Within r²SCAN+rVV10, NaMgAs(001) (P4/nmm) with a TiSi₂(111) (Fddd) overlayer is found to have a shortest interfacial contact distance of 2.58 Å and an interface dipole barrier of 1.99 eV.

Within r²SCAN+rVV10, Y₂Si₂O₇(110) (C2/m) with an Ir₃Si(101) (I4/mcm) overlayer is found to have a shortest interfacial contact distance of 1.79 Å and an interface dipole barrier of 0.92 eV.